Computed values

At the r2SCAN+rVV10 level, Fr2ZrS3 (Cmcm) shows a formation energy of -1.74 eV/atom.
At the r²SCAN level, YCuAu4Ga2 (R-3m) shows a formation energy of -0.41 eV/atom.
According to r²SCAN, Li14Cu2S9 (P-3) has a formation energy of -1.26 eV/atom.
According to r2SCAN+rVV10, KNpGeBr6 (P-31c) has a formation energy of -1.46 eV/atom.
According to r²SCAN, Ba3YPt2O9 (P-3m1) has a formation energy of -2.20 eV/atom.
At the r²SCAN level, LaCu6Ge2 (P4/mmm) shows a formation energy of -0.27 eV/atom.
At the r²SCAN level, LiMgPtGe (F-43m) shows a formation energy of -0.65 eV/atom.
At the r2SCAN+U level, KMnPuBr6 (P-31c) shows a formation energy of -1.75 eV/atom.